First-principles data

trigonal ordered W₀.₅Mo₀.₅SeTe (P3m1, trigonal), at 1 GPa by LDA → directionally averaged hole effective mass (harmonic mean) 1.010 m₀
monoclinic In₂GeSiO₇ (Cm, monoclinic), (001) in-plane biaxial strain of +3% by PBE (remark: doubtful) → directionally averaged hole effective mass (harmonic mean) 7.177 m₀
monoclinic BaPSe₃ (P2₁/c, monoclinic) by GLLB-SC → directionally averaged hole effective mass (harmonic mean) 1.252 m₀
CdI2, sheet by PW91 → directionally averaged hole effective mass (harmonic mean) 0.752 m₀
Al2AsSb (P-4m2) by LDA → directionally averaged hole effective mass (harmonic mean) 0.191 m₀, Voigt–Reuss–Hill shear modulus 34.38 GPa, E_VRH 87.55 GPa, elastic stiffness constant C11 117.4 GPa, elastic stiffness constant C12 27.37 GPa
alpha-PbO2-type magnesium hydride, (001) in-plane biaxial strain of +1% by TPSS → directionally averaged hole effective mass (harmonic mean) 1.093 m₀
monoclinic Ga₆PAs₅ (Cm, monoclinic), (001) in-plane biaxial strain of -2.25% by PBE → directionally averaged hole effective mass (harmonic mean) 0.090 m₀, strain energy per atom 12.11 meV atom⁻¹, mean in-plane stress σ∥ (positive = tensile) -3.735 GPa
Bi2GaInS6 (P-6m2), +3% uniaxial strain along [0001] by PBEsol → directionally averaged hole effective mass (harmonic mean) 0.632 m₀, strain energy per atom 3.437 meV atom⁻¹, axial stress under uniaxial loading (tensile positive) 1.599 GPa
tetragonal KLi₂AuO₂ (I4mm, tetragonal) by mBJ (remark: doubtful) → directionally averaged hole effective mass (harmonic mean) 2.391 m₀
monoclinic SnZnO₂ (P2₁/m, monoclinic) by r²SCAN+rVV10 → directionally averaged hole effective mass (harmonic mean) 1.287 m₀
rhombohedral ordered Ga₀.₆Al₀.₄As₀.₈P₀.₂ (R3m, rhombohedral) by PBE → directionally averaged hole effective mass (harmonic mean) 0.143 m₀, Voigt–Reuss–Hill shear modulus 42.02 GPa, E_VRH 104.0 GPa, elastic stiffness constant C11 129.3 GPa, elastic stiffness constant C12 38.44 GPa
Ruddlesden-Popper Sr₂ZrO₄ (I4/mmm, tetragonal) by MS2 → directionally averaged hole effective mass (harmonic mean) 1.481 m₀
tetragonal PbZrO₂Se (P4/mmm, tetragonal), at 15 GPa by LDA → directionally averaged hole effective mass (harmonic mean) 0.102 m₀
InScAl2Se6 (Cm) by r2SCAN → directionally averaged hole effective mass (harmonic mean) 1.115 m₀
GeSi3O8 (P3) by PBE → directionally averaged hole effective mass (harmonic mean) 1.932 m₀
Mg2SnS4 (Pnma), -1.2% uniaxial strain along [010] by PBE → directionally averaged hole effective mass (harmonic mean) 0.737 m₀, strain energy per atom 0.676 meV atom⁻¹, axial stress under uniaxial loading (tensile positive) -0.776 GPa